Computed values

Q: What does PBEsol give for neutral antisite palladium on the copper sublattice (next to 3 Cu and 9 Pd) in Cu4InPd7 [P-1, #2] (simulation box of 24 atoms) (remark: doubtful: the average over energy may be far from the value at the Fermi level itself, and can even change the other way)?
A: The electronic DOS in a window of about ±0.4 eV centered on the Fermi energy is 0.746 states/eV per atom.